PBE+D3(BJ) predicts that phosphorus replacing selenium in orthorhombic antimony selenoiodide (SbSeI) (Pnma) (on 1 of 8 sublattice sites) (remark: doubtful) has a net spin moment of the cell of 0.447 μB and a largest spin moment on one atom of 0.052 μB.
DFT-PBEsol gives germanium replacing silicon (site 2 of 2) in trigonal palladium silicide (Pd₂Si) (P31m) (on 1 of 9 sublattice sites) a density of states within about 0.4 eV of the Fermi level of 0.212 states/eV per atom.
DFT-PBEsol gives copper replacing magnesium in orthorhombic AlGaMgO₄ (Imma) (on 1 of 4 sublattice sites) a substitution energy of 5.19 eV.
MACE-MPA-0 (machine-learned potential) predicts that Rb2Se3 (Cmc21) (remark: doubtful: it relaxed to a cell whose proportions differ from the given one's by over 8%) has a formation energy of -0.82 eV per atom.
PW91 gives hexagonal ordered Hf₀.₅Zr₀.₅C(112̄0) surface (P6̄m2) (t_film = 8.3 Å) a work function of 2.91 eV.
revPBE gives a free-standing 2D crystal of molybdenum disulfide (MoS₂) a calculated band gap of 1.78 eV.
DFT-PBE gives monoclinic ordered W₀.₅Mo₀.₅Si₂(100) surface (C2/m) (t_film = 4.1 Å) a surface energy of 2.21 J/m².
DFT-PBEsol gives tetragonal ZnCeSbO(100) surface (P4/nmm) (t_film = 4.1 Å) (remark: doubtful) a density of states within about 0.2 eV of the Fermi level of 1.669 states/eV per atom.
DFT (LDA) gives a free-standing 2D crystal of monoclinic ordered Hf₀.₅Zr₀.₅SSe (Cm) (thickness of 2 layers) (remark: doubtful) an ionization energy of 6.10 eV.
DFT-PBEsol gives rock-salt scandium nitride(110) surface (t_film = 6.3 Å) an electron affinity of 2.62 eV.
DFT-PBEsol gives a neutral silicon-site vacancy (site 1 of 2) in orthorhombic ordered Ge₀.₂₅Si₀.₇₅O₂ (Cmmm) (24 atoms per supercell) (remark: doubtful: the moment doesn't fit the electron count, so bands are partly filled on this k-mesh) a net spin moment of the cell of 3.657 μB and a largest spin moment on one atom of 0.444 μB.
DFT-PBE predicts that the (101) facet of tetragonal cupric oxide (CuO) (P4₂/mmc) (t_film = 5.1 Å) has a mean distance to the nearest neighbour of 1.862 Å, a distance between the film's outermost nuclei of 3.574 Å and a shortest distance between two atoms of 1.835 Å.